Simulation summary

La4AuGa (P21/m)
functional: r2SCAN
shortest La–Au distance: 3.00 Å
shortest La–Ga distance: 3.09 Å
nearest-neighbour La–La distance: 3.18 Å

Cs2RbTiF6 (P-1)
functional: r2SCAN+U
shortest Ti–F distance: 1.94 Å
shortest Rb–F distance: 2.68 Å
shortest Cs–F distance: 3.13 Å

VGe2 (I4/mcm)
functional: r2SCAN
nearest-neighbour V–V distance: 2.53 Å
shortest V–Ge distance: 2.64 Å

KTlPaI6 (P-31c)
functional: r2SCAN+rVV10
shortest Pa–I distance: 3.04 Å
shortest Tl–I distance: 3.45 Å
shortest K–I distance: 3.46 Å

Pd8Ga2Ge (C2/m)
functional: r2SCAN
shortest Pd–Ga distance: 2.45 Å
shortest Pd–Ge distance: 2.46 Å

CaIrTeO6 (P-31c)
functional: r2SCAN
shortest Te–O distance: 1.95 Å
shortest Ir–O distance: 2.00 Å
shortest Ca–O distance: 2.38 Å

Y2Ag3Cd3 (R3m)
functional: r2SCAN
shortest Ag–Cd distance: 2.96 Å
shortest Y–Ag distance: 2.99 Å
nearest-neighbour Cd–Cd distance: 3.03 Å

Na6IrO6(O2) (P-1)
functional: r2SCAN
nearest-neighbour O–O distance: 1.33 Å
shortest Ir–O distance: 1.90 Å
shortest Na–O distance: 2.24 Å

MgNi6Sn6 (P6/mmm)
functional: r2SCAN
shortest Ni–Sn distance: 2.62 Å
shortest Mg–Sn distance: 2.81 Å

Sn3As2Te6 (R-3m)
functional: r2SCAN+rVV10
shortest As–Te distance: 2.86 Å
shortest Sn–Te distance: 3.09 Å

CsCrP2O2Se5 (P1)
functional: r2SCAN+rVV10
shortest P–O distance: 1.55 Å
shortest Cr–O distance: 1.91 Å
shortest P–Se distance: 2.18 Å
shortest Cs–O distance: 3.05 Å

Y6RhP2S3 (C2/m)
functional: r2SCAN
shortest Y–Rh distance: 2.74 Å
shortest Y–P distance: 2.77 Å
shortest Y–S distance: 2.82 Å

Ti2RhIr (Cmcm)
functional: r2SCAN
shortest Ti–Ir distance: 2.54 Å
shortest Ti–Rh distance: 2.61 Å

Ba2AlNbO6 (R-3m)
functional: r2SCAN
shortest Al–O distance: 1.91 Å
shortest Nb–O distance: 1.95 Å
shortest Ba–O distance: 2.74 Å

CuAu8Sn2 (Immm)
functional: r2SCAN
shortest Cu–Au distance: 2.64 Å
nearest-neighbour Au–Au distance: 2.85 Å
shortest Au–Sn distance: 2.89 Å

TlFeCl4 (P21/m)
functional: r2SCAN+U+rVV10
shortest Fe–Cl distance: 2.21 Å
shortest Tl–Cl distance: 3.21 Å

MgPt3(SO4)6 (R3)
functional: r2SCAN
shortest S–O distance: 1.45 Å
shortest Pt–O distance: 1.99 Å
shortest Mg–O distance: 2.09 Å

Mg4PdAu2 (R-3m)
functional: r2SCAN
shortest Mg–Au distance: 2.74 Å
shortest Mg–Pd distance: 2.79 Å

Pd3Ag4Au4 (Amm2)
functional: r2SCAN
nearest-neighbour Au–Au distance: 2.76 Å
shortest Ag–Au distance: 2.79 Å
nearest-neighbour Ag–Ag distance: 2.81 Å
shortest Pd–Au distance: 2.81 Å

La4Sb3Te (I4/mmm)
functional: r2SCAN+rVV10
shortest La–Sb distance: 3.21 Å
shortest La–Te distance: 3.26 Å

BaMg11Al (C2/m)
functional: r2SCAN
shortest Mg–Al distance: 2.93 Å
nearest-neighbour Mg–Mg distance: 2.93 Å
shortest Ba–Mg distance: 3.72 Å

L12-ordered Mn3Ir
functional: r2SCAN
shortest Mn–Ir distance: 2.70 Å
nearest-neighbour Mn–Mn distance: 2.70 Å

Sr5PtIn2 (Pbam)
functional: r2SCAN
shortest Sr–Pt distance: 3.02 Å
shortest Sr–In distance: 3.39 Å

LuZn3As3 (P63/mmc)
functional: r2SCAN
shortest Zn–As distance: 2.36 Å
shortest Lu–As distance: 2.88 Å

PdAl6Ge2 (P-62m)
functional: r2SCAN
shortest Al–Ge distance: 2.55 Å
shortest Pd–Al distance: 2.57 Å

ZrCoAl4 (Pmma)
functional: r2SCAN
shortest Co–Al distance: 2.26 Å
shortest Zr–Co distance: 2.80 Å

TiFeAl (Pnma)
functional: r2SCAN
shortest Fe–Al distance: 2.53 Å
shortest Ti–Fe distance: 2.53 Å

ZnPdO3 (R-3)
functional: r2SCAN
shortest Zn–O distance: 1.98 Å
shortest Pd–O distance: 2.00 Å

Y4GePTe2 (P2/m)
functional: r2SCAN+rVV10
shortest Y–P distance: 2.84 Å
shortest Y–Ge distance: 2.85 Å
shortest Y–Te distance: 3.12 Å

CaSc5Pt6 (Cmmm)
functional: r2SCAN
shortest Sc–Pt distance: 2.76 Å
shortest Ca–Pt distance: 2.95 Å

Cs4V2Se7 (C2/m)
functional: r2SCAN+rVV10
shortest V–Se distance: 2.23 Å
shortest Cs–Se distance: 3.44 Å

Mg3Au4Zn (P4/mmm)
functional: r2SCAN
shortest Au–Zn distance: 2.75 Å
shortest Mg–Au distance: 2.82 Å